N12 run on KCuS [Cmcm] finished: lowest q = 0 optical phonon frequency ν_opt (minus sign if imaginary) = 73.01 cm-1
SevenNet-0 (machine-learned potential) run on hexagonal MnCoGe, uniaxially strained by +3% along [11-20] finished: lowest q = 0 optical phonon frequency ν_opt (minus sign if imaginary) = -73.00 cm-1
DFT-LDA run on ZrTi₂Se₆ [P-3m1], uniaxially strained by -3.6% along [1-100] finished: lowest q = 0 optical phonon frequency ν_opt (minus sign if imaginary) = 27.81 cm-1
MACE-MPA-0 (machine-learned potential) run on Hf₃PbC [Cmcm] finished: lowest q = 0 optical phonon frequency ν_opt (minus sign if imaginary) = 62.52 cm-1
hybrid DFT (HSE06) run on C49 HfSi2 [Cmcm], at 8 GPa finished: lowest q = 0 optical phonon frequency ν_opt (minus sign if imaginary) = 125.5 cm-1
HISS+SOC run on Pb2NH [P-3m1] finished: lowest q = 0 optical phonon frequency ν_opt (minus sign if imaginary) = -374.5 cm-1
PET-OMAD-S (machine-learned potential) run on InGa6As7 [R3m] finished: lowest q = 0 optical phonon frequency ν_opt (minus sign if imaginary) = 29.16 cm-1, average lattice thermal conductivity at 300 K = 15.65 W/m-K, κ_L (⊥ c, 300 K) = 17.27 W/m-K, c-axis component of the lattice thermal conductivity tensor at 300 K = 12.41 W/m-K, κ_l,avg (300 K, no isotope scattering) = 15.81 W/m-K
r2SCAN+D3(BJ) run on tetragonal bismuth oxyiodide [P4/nmm] finished: lowest q = 0 optical phonon frequency ν_opt (minus sign if imaginary) = 45.38 cm-1
DFT (PBEsol) run on RbSr2TaO5 [Immm] finished: lowest q = 0 optical phonon frequency ν_opt (minus sign if imaginary) = 71.02 cm-1, average high-frequency dielectric constant = 3.999, n_avg (long-wavelength limit, mean over directions) = 2.000
DFT (r2SCAN) run on Rh₃NiGa₂ [P-3m1], [0001]–[11-20] shear strain: +0.75% finished: lowest q = 0 optical phonon frequency ν_opt (minus sign if imaginary) = 135.4 cm-1
hybrid DFT (HSE06) run on ScCu₂Sn₃ [P6/mmm] finished: lowest q = 0 optical phonon frequency ν_opt (minus sign if imaginary) = -79.67 cm-1
SevenNet-0 (machine-learned potential) run on cubic CsPbCl3 [Pm-3m] finished: lowest q = 0 optical phonon frequency ν_opt (minus sign if imaginary) = 20.58 cm-1